* H-decorated 52.2° Σ75 (3 -4 0)/(2 -11 10) asymmetric GB of CsCl-structured NiAl, lowest arrangement found, 3.25 solute atoms per nm²: r2SCAN (remark: not checked against measurements) segregation energy from its most stable site in bulk NiAl (negative if bound) (mean per solute atom) -0.63 eV